At the DFT (r2SCAN) level, ErGa2 in Imma shows a density of 8.71 g/cm³, an energy above competing phases of 33 meV/atom and a states at Fermi level of 0.45 per eV per atom.

According to DFT-PBE, BSeF in Amm2 has a density of 2.24 g/cm³, an energy above competing phases of 60 meV/atom and a cohesive energy of 4.61 eV/atom.

According to r²SCAN+rVV10, NaSi3BO8 in P-1 has a density of 2.82 g/cm³, an energy above competing phases of 0 meV/atom and a cohesive energy of 6.34 eV/atom. When it is measured, the density is 2.776 g/cm³ (reedmergnerite).

At the vdW-DF-cx level, HgZnI4 in I-4 shows a density of 5.67 g/cm³ and an energy above competing phases of -2 meV/atom.

At the r²SCAN+rVV10 level, ZrIrBi in F-43m shows a density of 12.35 g/cm³, an energy above competing phases of -144 meV/atom and a cohesive energy of 6.15 eV/atom.

At the DFT (r2SCAN) level, LaAu2Cd3 in P6/mmm shows a density of 10.61 g/cm³, an energy above competing phases of 32 meV/atom, a cohesive energy of 2.82 eV/atom and a states at Fermi level of 0.54 per eV per atom.

At the DFT (r2SCAN) level, MgAlSi in Pnma shows a density of 2.52 g/cm³, an energy above competing phases of 76 meV/atom, a cohesive energy of 3.35 eV/atom and a states at Fermi level of 0.24 per eV per atom.

According to DFT (r2SCAN), KHgAu5S4 in P2/m has a density of 6.66 g/cm³, an energy above competing phases of 56 meV/atom and a cohesive energy of 3.06 eV/atom.

At the DFT (r2SCAN) level, LiNiAl2 in P6_3/mmc shows a density of 3.61 g/cm³, an energy above competing phases of 128 meV/atom, a cohesive energy of 3.71 eV/atom and a states at Fermi level of 0.26 per eV per atom.

According to r²SCAN+rVV10, tetragonal CsAuBr3 perovskite in I4/mmm has a density of 5.69 g/cm³, an energy above competing phases of -48 meV/atom and a cohesive energy of 2.83 eV/atom.

At the r²SCAN+rVV10 level, Rb3Pd2H5 in Immm shows a density of 4.59 g/cm³, an energy above competing phases of 67 meV/atom, a cohesive energy of 2.55 eV/atom and a states at Fermi level of 0.25 per eV per atom.

At the DFT (r2SCAN) level, ScAg2 in I4/mmm shows a density of 7.78 g/cm³, an energy above competing phases of -55 meV/atom, a cohesive energy of 3.55 eV/atom and a states at Fermi level of 0.37 per eV per atom.

According to r²SCAN+rVV10, InSnTeI in Pm has a density of 5.95 g/cm³, an energy above competing phases of 82 meV/atom and a cohesive energy of 2.85 eV/atom.

At the DFT (r2SCAN) level, Mg4BeSi10O25 in Cc shows a density of 2.42 g/cm³, an energy above competing phases of 40 meV/atom and a cohesive energy of 6.21 eV/atom.

According to r²SCAN+rVV10, Y2SiCl2 in R-3m has a density of 3.52 g/cm³, an energy above competing phases of -16 meV/atom and a cohesive energy of 5.09 eV/atom.

At the DFT (r2SCAN) level, LaRh2Ge2 in I4/mmm shows a density of 8.71 g/cm³, an energy above competing phases of -48 meV/atom, a cohesive energy of 5.48 eV/atom and a states at Fermi level of 0.48 per eV per atom.

According to DFT (r2SCAN), Tb2Pd6P in Fm-3m has a density of 10.40 g/cm³, an energy above competing phases of 54 meV/atom and a states at Fermi level of 0.36 per eV per atom.

At the DFT (r2SCAN) level, Dy2Hg2Sn in P4/mbm shows a density of 11.09 g/cm³ and a states at Fermi level of 0.376 per eV per atom.

According to DFT (r2SCAN), Ni4BeB4 in C2/m has a density of 6.75 g/cm³, an energy above competing phases of 54 meV/atom, a cohesive energy of 5.46 eV/atom and a states at Fermi level of 0.26 per eV per atom.

At the r²SCAN+rVV10 level, Cs2Pb2O3 in Cmcm shows a density of 6.58 g/cm³, an energy above competing phases of 6 meV/atom and a cohesive energy of 3.76 eV/atom.

At the DFT (r2SCAN) level, AcHO in P-43m shows a density of 7.57 g/cm³, an energy above competing phases of 8 meV/atom and a cohesive energy of 5.25 eV/atom.

At the r²SCAN+rVV10 level, Cs2AgBiCl6 in P-3m1 shows a density of 4.32 g/cm³, an energy above competing phases of 25 meV/atom and a cohesive energy of 3.14 eV/atom.

At the r²SCAN+rVV10 level, Ca2SnCl6 in P-31m shows a density of 2.70 g/cm³, an energy above competing phases of 40 meV/atom and a cohesive energy of 3.99 eV/atom.

According to DFT (r2SCAN), SbSF in Pnma has a density of 4.20 g/cm³, an energy above competing phases of 74 meV/atom and a cohesive energy of 3.32 eV/atom.

At the r²SCAN+rVV10 level, Rh2Ge3Te3 in R-3 shows a density of 7.43 g/cm³, a cohesive energy of 4.31 eV/atom and a states at Fermi level of 0.005 per eV per atom.

At the DFT (r2SCAN) level, Ca3Lu2Ge3O12 in Ia-3d shows a density of 5.68 g/cm³, an energy above competing phases of -37 meV/atom and a cohesive energy of 5.95 eV/atom.

According to r²SCAN+rVV10, CaRh2Si2 in I4/mmm has a density of 6.10 g/cm³, an energy above competing phases of -115 meV/atom, a cohesive energy of 5.74 eV/atom and a states at Fermi level of 0.28 per eV per atom.

According to DFT (r2SCAN), Ba2SrO2 in Cmcm has a density of 2.99 g/cm³, a cohesive energy of 4.51 eV/atom and a states at Fermi level of 0.492 per eV per atom.

At the r²SCAN+rVV10 level, ZnSb2O4 in I222 shows a density of 5.83 g/cm³, an energy above competing phases of 50 meV/atom and a cohesive energy of 4.14 eV/atom.

According to DFT (r2SCAN), LiMgOs2Si2 in P4mm has a density of 7.85 g/cm³, an energy above competing phases of 108 meV/atom, a cohesive energy of 5.06 eV/atom and a states at Fermi level of 0.47 per eV per atom.

According to r²SCAN+rVV10, BaRhH2 in Cmcm has a density of 5.85 g/cm³, an energy above competing phases of 54 meV/atom, a cohesive energy of 3.68 eV/atom and a states at Fermi level of 0.18 per eV per atom.

According to r²SCAN+rVV10, Ca2Cu in Pnma has a density of 2.64 g/cm³, an energy above competing phases of -5 meV/atom, a cohesive energy of 2.92 eV/atom and a states at Fermi level of 0.70 per eV per atom.